Computed values

## gaseous Si(NMe2)3(NEtMe)⁺, doublet, cation of: tris(dimethylamino)(ethylmethylamino)silane
ωB97X-D3(BJ) results
shortest distance from the central silicon atom to a ligand nitrogen atom: 1.686 Å
longest center-to-ligand Si–N distance: 1.877 Å
N-Si-N bond angle (min.): 101 degrees
max. bond angle N-Si-N: 116 degrees

## gaseous Si(NMe2)2(NEtMe)⁻, singlet, anion of: bis(dimethylamido)(ethylmethylamido)silicon
ωB97X-D3(BJ) results
shortest distance from the central silicon atom to a ligand nitrogen atom: 1.817 Å
longest center-to-ligand Si–N distance: 1.841 Å
N-Si-N bond angle (min.): 96 degrees
max. bond angle N-Si-N: 106 degrees